Computed values

According to DFT-r2SCAN, Ag2SiSe3 in Cmc21 has a me* of 0.15 m0.

At the DFT-r2SCAN level, PbZn4SSe4 in I-4m2 shows a me* of 0.60 m0.

According to DFT-PBEsol, BaLaCuS2Se in Cmcm has a me* of 0.78 m0.

At the AK13 level, ScYAl2N4 in P2/m, monoclinic shows a me* of 0.45 m0.

According to AK13, InGa2Sb3 in Cmc21 has a me* of 0.03 m0.

At the r2SCAN+SOC level, Ga7NAs6 in I-4m2, tetragonal shows a me* of 0.05 m0.

At the DFT-r2SCAN level, RbNa2BN2 in I4/mmm shows a me* of 0.40 m0.

At the r2SCAN+SOC level, Ba2SrCdS4 in P2/m, monoclinic shows a me* of 0.27 m0.

According to DFT-r2SCAN, CaPbSeO6 in P312, trigonal has a me* of 0.41 m0.

According to mBEEF, Rb4SSe in P4/mmm has a me* of 0.37 m0.

According to DFT-HSE06, CaH4O2BrCl in Imm2, orthorhombic has a me* of 0.46 m0.

According to SG4, CaCdOTe in P63mc has a me* of 0.15 m0.